{"formula": "amorphous GeO2", "case": "one N2 molecule, at one cell's bottleneck, in a ring of 8 Ge and 8 O atoms, centred 2.1 Å from the nearest atom of the undisturbed glass, closest contact N to O 2.56 Å", "xc": "PBE0-D3(BJ) on r2SCAN+rVV10 geometries", "remark": "not checked against measurements; a learned potential made the glass; the top is approximate, as no saddle converged", "barrier to permeation (highest point of the easiest path through the glass, relative to the free gas) [eV]": 0.77, "barrier to diffusion (highest point of the easiest path through the glass, relative to the lowest site) [eV]": 1.05}
{"formula": "β-gallium oxide", "case": "Be–H complex (Be(Ga)–H(i)), charge +1, spin 1/2, on the Ga site with 4 O at a mean 1.84 Å, about C1 symmetry, nucleus: Ga with 4 O at 1.83 to 1.87 Å, 3.23 Å from the atom with the most spin", "xc": "DD-PBE0 on HSE06 geometries", "quadrupole coupling eQVzz/h of ⁶⁹Ga [MHz]": 21.0, "net spin on the atom (in its Voronoi cell) [electrons]": -0.003}
{"formula": "amorphous In-Ga-O with In:Ga = 3:1", "case": "In atom (bonded to 7 O at 2.18 to 2.58 Å), defect-free, melt-quenched sample 7", "xc": "HSE06 on r2SCAN geometries", "remark": "such values missed their lab check, which had only other elements; a learned potential made the glass", "quadrupole coupling C_Q of ¹¹⁵In [MHz]": 129}
{"formula": "4H-silicon carbide", "sg": "P63mc, No. 186", "case": "C on the Si site adjacent to substitutional vanadium on the Si site, 4H polytype, charge 0, C1 symmetry, local vibrational mode: the 2nd highest of 6, in a phonon gap", "xc": "DFT-r2SCAN", "remark": "its lab check passed, but had no case like this", "isotope shift of the harmonic wavenumber (¹³C in place of ¹²C at the defect's C) [cm-1]": -3.1, "isotope shift of the harmonic wavenumber (¹³C in place of ¹²C at a C 1.68 Å from the defect's C) [cm-1]": -7.6}
{"formula": "the aqueous oxidation of the Si-Si bond of SiH2-SiH2 in the ring SiH2(SiH2)4 (a cluster model of amorphous silicon) by peracetic acid", "case": "3 further explicit waters, etchant at 1 mol/L, multistep oxidation", "xc": "ωB97M-V/C-PCM//B3LYP-D4", "remark": "this method missed its lab check", "Gibbs energy barrier at 25 °C (largest rise from the reactants or any minimum reached first) [kJ/mol]": 119.2, "log10 of the Eyring rate per bond in s⁻¹ (25 °C, 1 mol/L of etchant)": -8.1}
{"formula": "non-crystalline In–Ga–Zn oxide with [In]:[Ga]:[Zn] = 1:3:2", "case": "O atom (bonded to 1 In, 2 Ga and 1 Zn; 3.02 Å from the defect) at interstitial H (charge +1; as a hydroxyl; nearest metals Zn at 2.5 Å, Zn at 2.5 Å, In at 2.6 Å, In at 2.7 Å and In at 2.8 Å)", "xc": "DFT-r2SCAN", "remark": "such values missed their lab check; a learned potential made the glass", "quadrupole coupling C_Q of ¹⁷O [MHz]": -1.11, "field-gradient asymmetry η": 0.35}
{"formula": "NH3 adsorbed on Al/Ru-terminated RuAl(110)", "xc": "detailed balance with unit sticking on r2SCAN+rVV10//rev-vdW-DF2", "remark": "the same calculation in rev-vdW-DF2 missed its lab check on binding energies; the slab's lower magnetic state isn't used", "log10 of the desorption rate constant in s⁻¹ (200 °C)": 3.7, "log10 of the desorption rate constant in s⁻¹ (300 °C)": 5.6, "log10 of the desorption rate constant in s⁻¹ (400 °C)": 7.0}
{"formula": "Al-for-Ni substitution at the CSL interface of NiAl(110) and 3C-SiC(111) (Si-terminated)", "case": "antisite coverage of 1 per 1.16 nm², lattice matching 10:14 (surface cells), θ = 10.9°, ε(SiC) = 1.4%, -0.6%", "xc": "DFT-r2SCAN", "remark": "not checked against measurements; an idealized interface, with no sites tried inside the SiC; includes a transfer of charge that parted faces wouldn't have", "free-surface segregation energy from a substitutional site in bulk NiAl (negative if bound) (antisite atom on the SiC fracture surface) [eV]": -1.71}
{"formula": "hydroxyl-covered monoclinic HfO2(001) with 7.6 bridged OH groups per nm²", "case": "band of the bend of OH bonded to two Hf (mixed with the antisymmetric Hf-O stretch of OH bonded to two Hf; symmetric Hf-O stretch of OH bonded to two Hf; the 4th highest in wavenumber of 5 such; one mode per cell) at the reacting site before the step O-H* + HfCl4 → O-HfCl3* + HCl, 1.1 nm² surface cell", "xc": "r2SCAN+rVV10", "remark": "such values missed their lab check in r2SCAN+rVV10; less sure, as it couples to atoms that were held", "harmonic wavenumber [cm-1]": 489}
{"formula": "non-crystalline In–Ga–Zn oxide with [In]:[Ga]:[Zn] = 10:1:1", "case": "O atom (bonded to 2 In and 1 Ga; 2.74 Å from the defect) at an O vacancy with one H 2.1 Å away (charge -1; as H on metal; the missing O was bonded to 3 In and 1 Zn; the metals nearest to the vacant site are In at 1.6 Å, In at 1.8 Å, Zn at 2.4 Å, In at 2.8 Å and In at 3.5 Å)", "xc": "DFT-r2SCAN", "remark": "such values missed their lab check; a learned potential made the glass; it may ionize in a larger cell; metals trap two of the electrons, and in HSE06 such forms are almost never as stable as charge +1", "quadrupole coupling C_Q of ¹⁷O [MHz]": 3.70, "field-gradient asymmetry η": 0.89}
{"formula": "gas-phase proton-transfer reaction WCl5 + CH3CH2OH → W(CH3CH2O)Cl4 + HCl", "xc": "ωB97X-D3(BJ)", "reaction entropy at 298 K and 1 bar [J/(mol K)]": -11.6, "zero-point contribution to the reaction enthalpy [kJ/mol]": -9.5}
{"formula": "W(110) (clean surface)", "case": "C atom (bonded to 3 H and Si; one of 5 alike) of intact adsorbed SiMe3(NHSiMe3), at a coverage of 0.88/nm²", "xc": "RPBE ΔSCF on r2SCAN+rVV10 geometries", "remark": "not checked against measurements; at best metastable, as a reacted form is lower; the hole is probably overscreened in this small cell; a charge-transfer final state, so the main line may lie higher", "core-level C 1s binding-energy shift (relative to C bonded to 3 H and Si in gaseous SiMe3(NHSiMe3), after adding the adsorbate-free surface's work function) [eV]": 0.16}
{"formula": "reconstructed clean C54-TiSi2(001) after adsorption of 15.3 F per nm²", "case": "1.57 nm² supercell", "xc": "r2SCAN+rVV10", "remark": "a rebuilt layer, which a real surface needn't reach; from a provisional projection", "mean ICOHP of the intact back bonds to Si, Ti before the modification (surface Ti bonded to 3 F of the added atoms) [eV]": -1.92, "mean ICOHP of the intact back bonds to Si, Ti after the modification (surface Ti bonded to 3 F of the added atoms) [eV]": -2.17}
{"formula": "α-cristobalite SiO2(101) surface with 4.9 single silanol groups per nm²", "case": "band of the Si-O stretch of OH bonded to Si (mixed with the motion of the slab's own bonds; the lower in wavenumber of 2 such; 2 modes per cell) at the reacting site after the step O-H* + SiMe3(OMe) → O-SiMe2(OMe)* + CH4, 1.6 nm² surface cell", "xc": "r2SCAN+rVV10", "remark": "such values missed their lab check in r2SCAN+rVV10; the product may have lower forms", "harmonic wavenumber of the band's lowest mode [cm-1]": 919, "harmonic wavenumber of the band's highest mode [cm-1]": 936}
{"formula": "subsurface interstitial F under the Mo(100) surface", "case": "the most weakly bound atom of an adsorbed layer of 10.1 F atoms/nm² (8 per cell), with the others left on the surface, most stable site up to 2.15 Å deep", "xc": "rev-vdW-DF2", "height of F above the clean surface's top atoms [Å]": -0.86, "distance from F to the nearest Mo [Å]": 2.09, "distance from F to the nearest F [Å]": 2.36, "distance from F to the nearest other F of the layer [Å]": 2.36, "Bader charge of F [e]": -0.79}
{"formula": "free-standing 4-cation-layer (0001) slab of hexagonal P-3m1 La2O3", "case": "2 F for each of 3 O removed from each face per 53 Å² cell, 2×2, Miller indices referred to a 3.9 × 3.9 × 6.1 Å cell", "xc": "r2SCAN+rVV10", "remark": "not checked against measurements; the film left that phase as it relaxed, and what it became depends on the search; the phase may yet survive in DFT", "spacing between cation layers 1 and 2 (counted from the surface, mean of both faces) [Å]": 3.290, "spacing between cation layers 2 and 3 (counted from the surface, mean of both faces) [Å]": 3.160}
{"formula": "Si(111):F with one F on every top-layer Si atom, plus 3.5 adsorbed F per nm²", "case": "removal of one surface atom as SiF2(g), 1.15 nm² supercell", "xc": "HSE06//r2SCAN+rVV10", "remark": "not checked against measurements; a rebuilt layer, which a real surface needn't reach; an upper bound", "removal energy (at the easiest site found, with any ligands taken from the surface) [eV]": 1.95}
{"formula": "corundum (alumina)", "case": "substitutional Re on the Al site (Re(Al)), charge +1, spin 3/2, about C3 symmetry, nucleus: Al with 6 O at 1.85 to 1.98 Å, 3.53 Å from the atom with the most spin, mean of 3 alike", "xc": "DD-PBE0 on HSE06 geometries", "net spin on the atom (in its Voronoi cell) [electrons]": 0.004}
{"formula": "the gas-phase oxidative addition Cu(hfac) + N2H4 → Cu(hfac)(NH2)2", "case": "hfac: hexafluoroacetylacetonate", "xc": "PBE0-D3(BJ)//ωB97X-D3(BJ)", "remark": "the same calculation in ωB97M-V missed its lab check on activation energies; spin-contaminated", "activation enthalpy at 298 K (from separated reactants, singlet path) [kJ/mol]": 16.3}
{"formula": "amorphous InGaZnO4 with 6.9 OH groups/nm²", "case": "C atom (in C7H12NOZr; bonded to 3 H and N; one of 2 alike) of the adsorbed product of the step O-Zr(C5H5)(NMe2)2* + H2O → O-Zr(C5H5)(NMe2)(OH)* + HNMe2 (earlier: ZrCp(NMe2)3 binds at O-H and loses NMe2 as HNMe2), at a coverage of 0.86/nm²", "xc": "r2SCAN on r2SCAN+rVV10 geometries", "remark": "one small patch, and a learned potential made the glass; the surface is metastable, as it has a lower form; the product may have lower forms", "Bader charge of C (ground state) [e]": 0.32, "Bader charge of C (with the core hole, counting its charge) [e]": -0.78, "adsorbate's gain of Bader electrons with the core hole (which overstates the charge transfer)": 0.15, "range of the initial-state C 1s shifts over the like atoms (highest less lowest) [eV]": 0.08}
{"formula": "TaB2", "sg": "P6/mmm", "case": "interstitial Cd", "xc": "PBEsol on r2SCAN geometries", "remark": "not checked against measurements; it pushes an atom of B off its site", "solution energy (against bulk Cd) [eV]": 11.37}
{"formula": "amorphous In-Zn-O with In:Zn = 1:3", "case": "In atom (bonded to 5 O at 2.10 to 2.24 Å), defect-free, melt-quenched sample 6", "xc": "DFT-r2SCAN", "remark": "such values missed their lab check, which had only other elements; a learned potential made the glass", "quadrupole coupling C_Q of ¹¹⁵In [MHz]": 92, "field-gradient asymmetry η": 0.40}
{"formula": "freestanding (100)-oriented tetragonal Hf0.5Zr0.5O2 (P42/nmc) thin film with a thickness of 8 cation layers", "case": "Miller indices referred to a 3.6 × 3.6 × 5.2 Å cell, alternating Hf and Zr planes, 1 NH3 adsorbed per 37 Å² cell on each surface", "xc": "PBEsol on r2SCAN+rVV10 geometries", "remark": "not checked against measurements", "energy of the crystal that it was cut from relative to the bulk monoclinic (P21/c) phase [meV per cation]": 106.7}
{"formula": "non-crystalline In2O3", "case": "O atom (bonded to 3 In at 2.01 to 2.11 Å), defect-free, melt-quenched sample 7", "xc": "HSE06 on r2SCAN geometries", "remark": "such values missed their lab check; a learned potential made the glass", "quadrupole coupling C_Q of ¹⁷O [MHz]": 5.43}